With TASK, we obtain for TlInSeBr6 (I-4) (remark: doubtful) a hole effective mass mh* harmonically averaged over directions of 1.474 m_0.
With MS1, we obtain for Ag₂SrCdCl₆ (R3) (remark: doubtful) a hole effective mass mh* harmonically averaged over directions of 2.349 m_0.
With r2SCAN+D3(BJ), we obtain for Te4As3PSe2 (Cm) (remark: doubtful) a hole effective mass mh* harmonically averaged over directions of 0.251 m_0.
With DFT-PBEsol, we obtain for Pb₃SiO₆ (R3̄) (remark: doubtful) a hole effective mass mh* harmonically averaged over directions of 0.728 m_0.